## Pd4BiSe (space group C2/m), Pt replacing Pd (next to 1 Bi, 7 Pd and 3 Se), 1 of 16 replaced
r²SCAN results
cell length a: 7.393 angstrom
lattice parameter b: 16.10 angstrom
unit cell dimension c: 4.611 angstrom
average distance from the dopant site to its 11 nearest neighbors: 2.842 angstrom
per-atom volume change ΔV/V_0: 0.173 %

## β-MoGe2 (space group I4/mmm), Au substituting for Ge, 1 in 18
r²SCAN results
cell length a: 3.320 angstrom
unit cell dimension c: 8.288 angstrom
average distance from the dopant site to its 10 nearest neighbors: 2.755 angstrom
per-atom volume change ΔV/V_0: 1.258 %

## La2OS2 (space group Ibam), P replacing O, 1 of 6 replaced
r²SCAN results
cell length a: 6.522 angstrom
lattice parameter b: 11.71 angstrom
unit cell dimension c: 6.062 angstrom
average distance from the dopant site to its 4 nearest neighbors: 2.597 angstrom
per-atom volume change ΔV/V_0: 2.365 %

## PtSeTe (space group C2/m)
GGA-PBEsol results
cell length a: 12.18 angstrom
lattice parameter b: 3.898 angstrom
unit cell dimension c: 6.742 angstrom
mass density: 9.859 g/cm3
mean nearest-neighbour distance: 2.577 angstrom
lattice parameter β (conventional cell): 122.3 degrees